Mg2CdHgSe4 in I-42m | mTASK | effective mass of electrons: 0.23 m0
ZrBi₂CaO₆ in P-6m2 | PBEsol | effective mass of electrons: 0.62 m0